Computed values

LDA predicts that W4Se3Te5 (#156) has a directional harmonic mean hole mass ⟨1/mh*⟩⁻¹ of 1.010 m₀.
mBJ gives HgZn5Se6 (Pm) (+2% biaxial strain in the (001) plane, other dimensions held) a directional harmonic mean hole mass ⟨1/mh*⟩⁻¹ of 0.455 m₀.
GGA-PBE gives Al4AsPSb2 (P1) (remark: doubtful) a directional harmonic mean hole mass ⟨1/mh*⟩⁻¹ of 0.364 m₀.
WC predicts that β-Si3N4 (under biaxial strain of -0.75% in the (10-10) plane) has a directional harmonic mean hole mass ⟨1/mh*⟩⁻¹ of 0.982 m₀.
GLLB-SC gives HfGeSi2O8 (#44) (under biaxial strain of -1% in the (001) plane) a directional harmonic mean hole mass ⟨1/mh*⟩⁻¹ of 1.651 m₀.
GGA-PBE predicts that In2GaAl3P6 (#115) (under biaxial strain of -2% in the (110) plane) has a directional harmonic mean hole mass ⟨1/mh*⟩⁻¹ of 0.270 m₀.
GGA-PBE predicts that cubic pyrochlore Pb2Nb2O7 ((001) in-plane biaxial strain of -2.4%, no out-of-plane cell relaxation) (remark: doubtful) has a directional harmonic mean hole mass ⟨1/mh*⟩⁻¹ of 1.582 m₀ and an elastic strain energy of 19.25 meV atom⁻¹.
r²SCAN+rVV10 gives In2O2ClBr (#25) (remark: doubtful) a directional harmonic mean hole mass ⟨1/mh*⟩⁻¹ of 0.943 m₀.
r²SCAN gives CsRbPtI6 (#216) (under biaxial strain of -0.8% in the (111) plane) (remark: doubtful) a directional harmonic mean hole mass ⟨1/mh*⟩⁻¹ of 0.858 m₀.
optB88-vdW predicts that Y6ScInN8 (#10) (under biaxial strain of +1% in the (001) plane) has a directional harmonic mean hole mass ⟨1/mh*⟩⁻¹ of 0.439 m₀, an elastic strain energy of 3.251 meV atom⁻¹ and an average in-plane normal stress (+ tensile, − compressive) of 3.615 GPa.
r²SCAN+rVV10 predicts that GaAl2SbAs2 (#156) (remark: doubtful: the gap is so narrow that the bands may be inverted) has a directional harmonic mean hole mass ⟨1/mh*⟩⁻¹ of 0.189 m₀.
RPBE gives a two-dimensional crystal of PbSnS2 (+1.5% equibiaxial in-plane strain) a directional harmonic mean hole mass ⟨1/mh*⟩⁻¹ of 0.475 m₀.
rSCAN predicts that Pb2HfTiO6 (#99) has a directional harmonic mean hole mass ⟨1/mh*⟩⁻¹ of 0.548 m₀ and a relative energy E_rel (reference: Pmm2 structure) of -5.93 meV atom⁻¹.
GGA-PBE predicts that HfZr2TiSe8 (Amm2) has a directional harmonic mean hole mass ⟨1/mh*⟩⁻¹ of 0.273 m₀.
GGA-PBEsol predicts that MnTaNbO6 (#102) (remark: doubtful) has a directional harmonic mean hole mass ⟨1/mh*⟩⁻¹ of 1.315 m₀.
PBE+D3(BJ) gives HgSO4 (#216) (remark: doubtful) a directional harmonic mean hole mass ⟨1/mh*⟩⁻¹ of 6.860 m₀.
GGA-PBEsol predicts that InAlO3 (#194) ((0001) in-plane biaxial strain of +1.5%, no out-of-plane cell relaxation) has a directional harmonic mean hole mass ⟨1/mh*⟩⁻¹ of 1.423 m₀, an elastic strain energy of 6.322 meV atom⁻¹ and an average in-plane normal stress (+ tensile, − compressive) of 6.303 GPa.
LDA predicts that AgHgPS3 (#9) (remark: doubtful) has a directional harmonic mean hole mass ⟨1/mh*⟩⁻¹ of 1.048 m₀.
GGA-PBE predicts that YAl6InN8 (#12) (under 12 GPa pressure) (remark: doubtful) has a directional harmonic mean hole mass ⟨1/mh*⟩⁻¹ of 0.680 m₀.
GGA-PBE predicts that ScInAl2N4 (#156) has a directional harmonic mean hole mass ⟨1/mh*⟩⁻¹ of 0.734 m₀, a shear modulus (VRH average) of 70.34 GPa, a Young's modulus (Voigt–Reuss–Hill average) of 183.3 GPa, a C11 of 255.9 GPa and a C12 of 104.2 GPa.
LDA predicts that a two-dimensional crystal of Ge2SeTe (+6% equibiaxial in-plane strain) has a directional harmonic mean hole mass ⟨1/mh*⟩⁻¹ of 0.352 m₀, an elastic strain energy of 56.05 meV atom⁻¹ and an average in-plane stress (tensile positive) of 6.147 N/m.
GGA-PBE gives YIn2GaO6 (#146) (+2% uniaxial deformation along [1-100]) (remark: doubtful) a directional harmonic mean hole mass ⟨1/mh*⟩⁻¹ of 1.828 m₀.
GGA-PBEsol gives Ga7AlP8 (#115) (under biaxial strain of +2.4% in the (001) plane) a directional harmonic mean hole mass ⟨1/mh*⟩⁻¹ of 0.210 m₀, an elastic strain energy of 9.567 meV atom⁻¹ and an average in-plane normal stress (+ tensile, − compressive) of 3.082 GPa.
GLLB-SC predicts that CdZnS2 (#186) (under biaxial strain of +1% in the (10-10) plane) has a directional harmonic mean hole mass ⟨1/mh*⟩⁻¹ of 0.528 m₀.
GGA-PBEsol gives Li2GaAlO4 (#12) (remark: doubtful) a directional harmonic mean hole mass ⟨1/mh*⟩⁻¹ of 1.143 m₀.
GGA-PBE gives zinc-blende CuCl a directional harmonic mean hole mass ⟨1/mh*⟩⁻¹ of 0.797 m₀. Measurements on it find a hole mass of 1.8 m_e (single crystal).
PBEsol+D3(BJ) predicts that InAlSb2 (#156) (+1% uniaxial deformation along [11-20]) (remark: doubtful: the gap is so narrow that the bands may be inverted) has a directional harmonic mean hole mass ⟨1/mh*⟩⁻¹ of 0.063 m₀.
GGA-PBE predicts that ScYAlN3 (I4mm) has a directional harmonic mean hole mass ⟨1/mh*⟩⁻¹ of 0.410 m₀.
GFN1-xTB (tight binding) gives GeSi2N4 (#6) (under 1.5 GPa pressure) a directional harmonic mean hole mass ⟨1/mh*⟩⁻¹ of 1.974 m₀.
WC gives WMoS2Se2 (#156) (under 2 GPa pressure) a directional harmonic mean hole mass ⟨1/mh*⟩⁻¹ of 0.714 m₀.
SCAN predicts that InGaAl2O6 (P-3m1) has a directional harmonic mean hole mass ⟨1/mh*⟩⁻¹ of 1.500 m₀.
WC predicts that Mg3NH3 (#221) has a directional harmonic mean hole mass ⟨1/mh*⟩⁻¹ of 1.319 m₀.